DFT results

Crystal, Symmetry, Functional, Result
Zn2RhO4, P4122, r2SCAN, worst-axis ρ0λ 302 ×10⁻¹⁶ Ω m²; transport spin polarization Pt -100 %
Al9Pt2Sr, I4_1/amd, r2SCAN, worst-axis ρ0λ 43.9 ×10⁻¹⁶ Ω m²
AlGa2Sr6, Immm, r2SCAN, worst-axis ρ0λ 57.8 ×10⁻¹⁶ Ω m²; transport spin polarization Pt -21 %
Al9FeMg, P6_3/mmc, r2SCAN, worst-axis ρ0λ 30.4 ×10⁻¹⁶ Ω m²
Mn2MoGeN, P4/mmm, r2SCAN, worst-axis ρ0λ 12.1 ×10⁻¹⁶ Ω m²
Th3Pt4, R-3, r2SCAN, worst-axis ρ0λ 30.9 ×10⁻¹⁶ Ω m²
ZnPtZrSc, Pmmm, r2SCAN, worst-axis ρ0λ 18.7 ×10⁻¹⁶ Ω m²
BiSn3Y8Te4, R-3m, r²SCAN+rVV10, worst-axis ρ0λ 46.7 ×10⁻¹⁶ Ω m²